* amorphous InGaZnO4, In atom (bonded to 5 O; 3.79 Å from the defect) at an O vacancy (charge +2; the missing O was bonded to 2 In, 1 Ga and 1 Zn; nearest metals In at 2.3 Å, In at 2.3 Å, Zn at 2.5 Å, Ga at 2.9 Å and Ga at 3.2 Å): LAK on r²SCAN geometries (remark: such values missed their lab check, which had only other elements; a learned potential made the glass) QCC C_Q for In-115 268 MHz
* amorphous In-Ga-Zn oxide (In:Ga:Zn = 2:1:1), In atom (bonded to 6 O; to 4 O without the defect; 3.04 Å from the defect) at interstitial H (charge -1; as a hydroxyl; nearest metals Zn at 2.3 Å, In at 2.6 Å, In at 2.7 Å, In at 3.0 Å and In at 3.0 Å): LAK on r²SCAN geometries (remark: such values missed their lab check, which had only other elements; a learned potential made the glass; it may ionize in a larger cell; metals trap two of the electrons, and in HSE06 such forms are almost never as stable as charge +1) QCC C_Q for In-115 -177 MHz
* amorphous 2:2:1 indium-gallium-zinc oxide, In atom (bonded to 6 O; to 5 O without the defect; 3.78 Å from the defect) at interstitial H (charge +1; as a hydroxyl; nearest metals Ga at 2.4 Å, In at 2.6 Å, In at 2.7 Å, In at 3.0 Å and Ga at 3.3 Å): LAK on r²SCAN geometries (remark: such values missed their lab check, which had only other elements; a learned potential made the glass; includes a lasting rearrangement of the glass) QCC C_Q for In-115 -244 MHz